DFT results

rhombohedral ordered Cd0.5Mg0.5S0.5Te0.5 in #160, (10-10)-plane biaxial strain: +1%
functional: GLLB-SC
computed bandgap: 1.87 eV

SnGeC14 in P-4m2, -0.5% biaxial strain in the (001) plane
functional: DFT-LDA
computed bandgap: 2.03 eV

Cu2BiSbS4 in P21/m
functional: PBE0
computed bandgap: 2.06 eV

rhombohedral InBN2 in #155, under 12 GPa pressure
functional: TPSS
computed bandgap: 0.00 eV